Calculated properties

r2SCAN+rVV10 predicts that one Kr atom in amorphous GeS2 (at one cell's lowest site, centred 2.97 Å from the nearest atom of the undisturbed glass, closest contact Kr to S 3.50 Å) (remark: not checked against measurements; a learned potential made the glass) has a solution energy (from the free gas, negative if bound) of -0.07 eV and a zero-point correction to the solution energy of 0.01 eV.